Calculated properties

## an O vacancy near the interface of amorphous HfO2 on amorphous Al2O3, 0.1 Å into the amorphous Al2O3 from interface 1
TASK results
remark: one site in one model; a metastable level in HSE06; a nearby site is lower; a lower state of another sort isn't counted; the same calculation in HSE06 missed its lab check
transition level above valence band of amorphous HfO2 (+1/0): 3.34 eV

## an O vacancy with added 2 H near the interface of amorphous HfO2 on amorphous SiO2, 5.5 Å into the amorphous HfO2 from interface 1
HSE06 results
remark: one site in one model; a metastable level; this method missed its lab check
transition level above valence band of amorphous HfO2 (+2/+1): 4.90 eV
transition level above valence band of amorphous HfO2 (+1/0): 2.47 eV